Calculated properties

According to B2GP-PLYP-D3(BJ)//ωB97X-D3(BJ), the gas-phase electron-impact dissociative ionization e + SeH(NCO) → Se(NCO)⁺ + H + 2e (remark: not checked against measurements) has a thermochemical threshold energy at 0 K of 11.90 eV.
At the B2GP-PLYP-D3(BJ)//ωB97X-D3(BJ) level, the gas-phase dissociative electron attachment e⁻ + Ag(PH3) → Ag⁻ + PH3 (remark: not checked against measurements) shows a thermochemical threshold energy at 0 K of -0.93 eV.
At the CCSD(T)//ωB97X-D3(BJ) level, the gas-phase dissociative electron attachment e⁻ + RuMeCl3 → RuCl3⁻ + CH3 (remark: not checked against measurements; some of this molecule's thresholds have a large triples correction; a ground state's spin is unsure) shows a thermochemical threshold energy at 0 K of -1.76 eV.
According to ωB97M-V//ωB97X-D3(BJ), dissociative electron attachment to gas-phase TiF₄(NH₃) giving TiF₃(NH₃)⁻ (a weakly bound complex of fragments) + F (remark: not checked against measurements; a ground state's spin is unsure; spin-contaminated) has a thermochemical threshold energy at 0 K of 5.03 eV.
According to ωB97M-V//ωB97X-D3(BJ), electron-impact ion-pair formation from gas-phase CF₂BrI giving CF₂I⁺ and Br⁻ (remark: not checked against measurements) has a thermochemical threshold energy at 0 K of 7.45 eV.
According to ωB97M-V//ωB97X-D3(BJ), dissociative ionization of gaseous AlF₃(C₂H₄) by electron impact to give AlF₃ + C₂H₄⁺ + 2 e⁻ (remark: not checked against measurements) has a thermochemical threshold energy at 0 K of 10.95 eV.
According to B2GP-PLYP-D3(BJ)//ωB97X-D3(BJ), the gas-phase dissociative ionization e⁻ + MoO(OH) → MoO⁺ + OH + 2 e⁻ (remark: not checked against measurements; a ground state's spin is unsure) has a thermochemical threshold energy at 0 K of 12.42 eV.
At the ωB97M-V//ωB97X-D3(BJ) level, gas-phase negative ion formation via e⁻ + IrH(CO) → Ir(CO)⁻ + H (remark: not checked against measurements; unsure, as CCSD(T) disagrees) shows a thermochemical threshold energy at 0 K of 1.74 eV.
At the r2SCAN-D4//ωB97X-D3(BJ) level, Br⁺ fragment ion production via e⁻ + BeBr₂ → BeBr + Br⁺ + 2e⁻ in the gas phase (remark: not checked against measurements) shows a thermochemical threshold energy at 0 K of 16.55 eV.
At the r2SCAN-D4//ωB97X-D3(BJ) level, the gas-phase dissociative ionization e⁻ + OsI3 → OsI2 + I⁺ + 2 e⁻ (remark: not checked against measurements; includes a large, rough spin-orbit shift) shows a thermochemical threshold energy at 0 K of 12.86 eV.
At the ωB97M-V//ωB97X-D3(BJ) level, polar dissociation of CF₂BrCF₂Br(g) to CF₂Br⁺ + CF₂Br⁻ by electron collision (parent molecule: 1,2-dibromotetrafluoroethane) (remark: not checked against measurements) shows a thermochemical threshold energy at 0 K of 9.72 eV.
At the B2GP-PLYP-D3(BJ)//ωB97X-D3(BJ) level, the gas-phase dissociative electron attachment e⁻ + SbCl2(OEt) → SbCl2 + OEt⁻ (remark: not checked against measurements) shows a thermochemical threshold energy at 0 K of 1.56 eV.